DFT results

| Crystal | Symmetry | Case | Theory | Remark | Result | experimental value |
|---|---|---|---|---|---|---|
| orthorhombic Ge1 Si3 W2 | Amm2, No. 38 | - | SevenNet-l3i5 (machine-learned potential) | - | ΔEf -0.25 eV per atom | - |
| hexagonal C2 Nb1 V1 | P-6m2, No. 187 | nitrogen on the carbon site, 1/18 substitution | DFT (PBEsol) | doubtful | net spin magnetization integrated over the cell 2.128 Bohr magnetons | - |
| trigonal Mg2 S3 Se1 Zn2 | P3m1, No. 156 | neutral antisite magnesium on the zinc sublattice (next to 1 S and 3 Se), 32 atoms per supercell, pure elements as reference | DFT (PBEsol) | - | defect formation enthalpy ΔHf -0.99 eV | - |
| trigonal Hf6 Ni1 Sb2 | P31m, No. 157 | germanium on the antimony site, 1/6 substitution | DFT (PBE) | - | density of states within about 0.4 eV of the Fermi energy 0.661 states/eV per atom | - |
| orthorhombic As2 Ga3 P1 (100) surface | Imm2, No. 44 | film 5.9 angstroms in thickness | DFT (PBEsol) | - | EA 4.94 eV | - |
| rhombohedral Ba2 Pt3 Sb3 Sr1 | R32, No. 155 | cadmium on the antimony site, 1/12 substitution | DFT (PBEsol) | - | substitution energy E_sub 1.47 eV | - |
| B20 CoGe | P213 | - | DFT (PBE) | - | ΔEf -0.19 eV per atom | - |
| trirutile magnesium antimonate (100) surface | - | film 4.7 angstroms in thickness | DFT (PBE) | - | VBM depth below vacuum 8.04 eV | - |
| luzonite-type Ga3InP4 | P-43m | neutral P-on-In antisite, 32-atom cell | DFT (PBEsol) | - | mean outward displacement of first-shell atoms from the defect site -0.085 Å; largest displacement of a host atom 0.085 Å | - |
| TaNbSi | P3m1 | - | MACE-MPA-0 (machine-learned potential) | - | ΔEf -0.02 eV per atom | - |
| trigonal As1 In3 Sb2 | P-3m1, No. 164 | neutral indium self-interstitial, 24 atoms per supercell, pure elements as reference | r²SCAN+rVV10 | doubtful: it includes the strain energy of another functional's geometry | defect formation enthalpy ΔHf 1.21 eV | - |
| monoclinic Cu3 In2 O6 Sc1 (010) surface | C2/m, No. 12 | film 14.8 angstroms in thickness | DFT (PBEsol) | - | E_surf 0.96 J/m2 | - |
| monoclinic Nb1 S7 Se1 W3 | Pm, No. 6 | neutral sulfur-site vacancy (site 7 of 7), 24 atoms per supercell, pure elements as reference | PBE+D3(BJ) | - | defect formation enthalpy ΔHf 3.15 eV | - |
| tetragonal Na4 S1 Se1 | P4/mmm, No. 123 | - | r2SCAN meta-GGA | - | ΔEf -1.28 eV per atom | - |
| monoclinic Mo3 S4 Se3 Te1 W1 | Pm, No. 6 | - | GW (G0W0@PBE) | - | calculated VBM–CBM gap 1.18 eV | - |
| tetragonal palladium monosilicide (PdSi) | P4/nmm, No. 129 | (100) face, film 13.6 angstroms in thickness | DFT-LDA | doubtful: it includes the strain energy of another functional's geometry | E_surf 1.46 J/m2 | - |
| zinc-blende ZnTe (110) surface | - | film 8.7 angstroms in thickness | DFT (PBE) | - | average nearest-neighbour interatomic distance 2.625 Å; geometric slab thickness excluding atomic radii 6.970 Å; closest atom–atom distance 2.616 Å | - |
| orthorhombic Al1 As3 Ga1 In1 | Imm2, No. 44 | - | DFT (PBEsol) | - | bulk elastic modulus 65 GPa | - |
| hexagonal Mo1 N2 Ti1 | P-6m2, No. 187 | - | SevenNet-l3i5 (machine-learned potential) | - | elastic stiffness constant C44 56.46 GPa; Poisson's ratio (Hill) 0.336; aggregate compressional wave velocity VP 7.625 km s⁻¹; vt (polycrystal) 3.793 km s⁻¹; ΘD (elastic) 584.1 K | - |
| monoclinic Hf2 S1 Se1 Te2 | Cm, No. 8 | freestanding sheet, 1L | r²SCAN+rVV10 | - | work function 4.91 eV | - |
| tetradymite-type Sb₂SeTe₂ | R-3m, No. 166 | neutral selenium-site vacancy, 35-atom supercell at +2% equibiaxial strain parallel to (0001), pure elements as reservoirs | PET-OMat-S+D3(BJ) (machine-learned potential) | - | defect formation enthalpy ΔHf 1.93 eV | - |
| B1 cadmium(II) oxide | - | - | PBE+D3(BJ) | - | calculated VBM–CBM gap 0.00 eV | optical gap 2.5 eV (direct) |
| hexagonal As1 Hg1 K2 (10-10) surface | P6₃/mmc, No. 194 | film 13.5 angstroms in thickness | DFT (PBEsol) | - | E_surf 0.08 J/m2 | - |
| rock-salt ScN | Fm-3m | (001) surface, 6.8 Å film | DFT-LDA | - | VBM depth below vacuum 3.93 eV | - |
| monoclinic Hf4 Se10 Zr1 | C2/m, No. 12 | freestanding sheet, 1L | vdW-DF-C09 | doubtful | electron band mass 0.37 m0 | - |
| triclinic Lu1 Nb2 O8 Y1 | P1, No. 1 | - | DFT (PBE) | - | ΔEf -3.13 eV per atom | - |
| tetragonal Ge1 Mg1 N4 Pb2 | I-4, No. 82 | neutral lead-site vacancy (site 1 of 2), 32-site supercell | DFT-LDA | - | mean outward displacement of first-shell atoms from the defect site 0.072 Å; largest displacement of a host atom 0.430 Å | - |
| ZrTiS2Se2 | Pm | As substituting for S (next to 1 Ti and 2 Zr), 1 in 8 | PBE+D3(BJ) | - | substitution energy E_sub 2.22 eV | - |
| tetragonal O4 Ti1 W1 (100) surface | I-4m2, No. 119 | film 7.8 angstroms in thickness | WC | doubtful: it includes the strain energy of another functional's geometry | E_surf 1.09 J/m2 | - |
| rutile titania (001) surface | - | film 5.9 angstroms in thickness | rigid-ion Morse (force field) | doubtful | E_surf 1.66 J/m2 | TiO2 (rutile, P42/mnm): mean surface energy 2.2 J/m² (anhydrous surface) |
| boron nitride (BN) | - | aluminum on the boron site in a sheet, 1/16 substitution | RPBE | doubtful | EA 1.81 eV | - |
| face-centered cubic potassium metal | - | - | DFT (PBE) | - | density of states within about 0.4 eV of the Fermi energy 0.807 states/eV per atom; direction-averaged ωp 4.167 eV; (ρλ)_avg over directions 22.36 10⁻¹⁶ Ω m² | K (bcc, Im-3m): plasma energy 3.72 eV (optical) |